DFT results

strontium sulfate (SrSO4) (I-42m) by r²SCAN → D_calc 3.56 g/cm³, cohesive energy E_c 5.09 eV/atom [experiment: SrSO4 (Pnma): density = 3.91 g/cm³ (298 K)]
TaOsAs (F-43m) by r²SCAN → incompressibility 218 GPa
Cs4AuInSn3 (P1) by HSEsol → volume 49.6 Å3/atom
TiCrMnC (P4/nmm) by GGA-PBEsol → shear modulus μ 129 GPa, elastic modulus (E) 322 GPa
BN (P63/mmc) by r²SCAN → D_calc 2.21 g/cm³, cohesive energy E_c 6.87 eV/atom [experiment: density = 2.25 g/cm³ (hexagonal, theoretical), cohesive energy = 6.6 eV per atom (hexagonal)]
BiMnV2Te2 (P-3m1) by r2SCAN+rVV10 → volume 23.0 Å3/atom
WFe2Be (Fm-3m) by r²SCAN (remark: the magnetic order is undecided) → magnetization M 0.00 μB/atom
LiPb4MnTa5S11 (R3m) by r2SCAN+rVV10 (remark: the magnetic order is undecided) → maximum local moment m_max 3.99 Bohr magnetons, magnetisation μ_0M 0.00 T, magnitude of the spin polarization at the Fermi level 0.00 %
CsCuMoS4 (I-4) by r²SCAN → shear modulus μ 11 GPa, elastic modulus (E) 28 GPa
lanthanum aluminum oxide (LaAlO3) (P-1) by r²SCAN → shear modulus μ 44 GPa, elastic modulus (E) 116 GPa
CuPtMo2S6 (C2/m) by r2SCAN+rVV10 → formation energy -0.71 eV/atom
cobalt sesquioxide (Co2O3) (C2/m) by r2SCAN+U → magnetization M 0.00 μB/atom
Be2V(PO4)2 (P-3c1) by r2SCAN+U → maximum local moment m_max 2.37 Bohr magnetons, magnetisation μ_0M 0.00 T, lowest energy among non-FM spin configurations, referenced to FM -2 meV per magnetic atom
Gd3YHf3O11 (P1) by r²SCAN → volume 14.0 Å3/atom
BeAl2Ge2As4 (I4_1/amd) by r2SCAN+rVV10 → magnetization M 0.00 μB/atom
YMgRh3Zn (R3m) by r²SCAN → formation energy -0.59 eV/atom
Cs9(CN)2I7 (P2/m) by r²SCAN → magnetization M 0.00 μB/atom
CrB2C2 (Pnnm) by r²SCAN → magnetization M 0.00 μB/atom
Y2Fe (Pnma) by r²SCAN → incompressibility 50 GPa
Ga2TaO5 (Pc) by r²SCAN → volume 11.8 Å3/atom
BiMg2Se3F (P-6m2) by r2SCAN+rVV10 → formation energy -1.36 eV/atom
ZnTi2GeS6 (Pm) by r2SCAN+rVV10 → volume 20.0 Å3/atom
Sc3VO6 (R-3) by r2SCAN+U (remark: the magnetic order is undecided) → magnetization M 0.20 μB/atom
TaW4C5 (Amm2), (051) surface by r²SCAN → surface energy σ 3.61 J/m^2